First-principles data

* PtZnSr3O6(01-12) surface in R-3c, top layer O, then SrZn, from the bulk band edges: r²SCAN ionisation energy 4.90 eV
* B1 scandium monoselenide, dilute V impurity: r²SCAN (remark: it replaces Sc; with a chemical potential of -0.27 eV for the replaced atom) solution energy E_sol (elemental solute reference) 1.67 eV
* TaKS5 in P21/c, N replacing S (NS), site 4e at 0.11 0.73 0.74: r²SCAN with HSE06 band edges zero-phonon line energy E_ZPL for capture of an electron by the defect with charge 0 1.32 eV, structural relaxation energy after a defect of charge 0 captures an electron 0.44 eV, mean phonon energy ħω for electron capture at q = 0 52 meV, classical electron capture barrier ΔE_b (initial charge 0) 0.43 eV, peak emission energy E_em for electron capture at charge 0 (if radiative) 0.88 eV, luminescence band width at 300 K for capture of an electron by the defect with charge 0 0.41 eV
* In4Zn2Sr3(100) surface in C2/m, top layer Sr, then In and, on the other side, top layer In, then Sr: r²SCAN surface energy γ̄ (mean of top and bottom surfaces) 0.65 J/m^2, average isotropic surface stress (positive = tensile) 0.0 N/m
* monoclinic zirconia in P21/c, Sc replacing Zr paired with Ca replacing Zr (ScZr–CaZr): HSE (remark: the host may rearrange around Ca_Zr–Sc_Zr(-1)) metastable (−/2−) defect level above the top of the valence band 1.94 eV, metastable (−/2−) defect level below the bottom of the conduction band 3.27 eV
* orthorhombic perovskite scandium aluminate, N replacing O (NO), site 8d at 0.19 0.56 0.69, in the growth that favours it most: r²SCAN with HSE06 band edges (remark: further charges may be stable) formation energy at the VBM for charge state +3 -1.21 eV, formation energy at the VBM for charge state +2 -0.04 eV, formation energy at the VBM for charge state +1 1.12 eV, formation energy at the VBM for charge state 0 2.56 eV, formation energy at the VBM for charge state -1 4.78 eV
* PtSiSb in Pbca, N replacing Sb (NSb), in the growth that favours it most: r²SCAN with HSE06 band edges (remark: further charges may be stable) formation energy (E_F = E_g/2) 4.87 eV
* calcium molybdate(101) surface in I41/amd, top layer O, then Mo, O and 2 O, from the bulk band edges: HSE conduction band minimum below the vacuum level 5.08 eV